We ran rev-vdW-DF2 on the reaction Ni(iPr-dad)2* → Ni(iPr-dad)* + iPr-dad* on Ni/Si-terminated NiSi(111) precovered with 3.9 Cl per nm² (1.54 nm² cell, iPr-dad: 1,4-diisopropyl-1,4-diazabutadiene) (remark: the search may have missed a lower arrangement of the layer) and found that its Ni-N bond length in the transition state (breaking bond) is 2.91 Å, its imaginary frequency of the transition state (magnitude, rigid slab) is 91 cm⁻¹, its Bader charge on the adsorbate in the transition state (net) is 0.76 e and its zero-point energy correction to the forward activation energy is -0.08 eV.